{"compound": "Ni2Co3Al5", "space_group": "P-6m2", "method": "GGA-PBE", "net magnetic moment μ [Bohr magnetons per atom]": 0.55}
{"compound": "RuIrAg₂Al₅", "space_group": "Pmm2, No. 25", "method": "GGA-PBEsol", "net magnetic moment μ [Bohr magnetons per atom]": 0.08}
{"compound": "Ca₃Ce₃Sn₂", "space_group": "Pmmm, No. 47", "method": "GGA-PBE", "net magnetic moment μ [Bohr magnetons per atom]": 0.50}
{"compound": "kappa-carbide Fe₃AlC", "method": "r²SCAN", "net magnetic moment μ [Bohr magnetons per atom]": 1.14}
{"compound": "K₂Na₄MnO₅", "space_group": "Cmcm, No. 63", "method": "r²SCAN", "net magnetic moment μ [Bohr magnetons per atom]": 0.25}
{"compound": "manganese antimonide (MnSb)", "space_group": "Cmcm, No. 63", "measured": "MnSb (P63/mmc): saturation moment per atom = 1.75 μB", "method": "GGA-PBEsol", "net magnetic moment μ [Bohr magnetons per atom]": 0.00}
{"compound": "B2 NiMn", "system": "(001) biaxial strain, ε = +1%", "method": "LDA", "net magnetic moment μ [Bohr magnetons per atom]": 2.17}
{"compound": "Mn3Ni3AsP2", "space_group": "P-6", "system": "-1.2% biaxial strain in the (0001) plane", "method": "GGA-PBEsol", "net magnetic moment μ [Bohr magnetons per atom]": 0.76}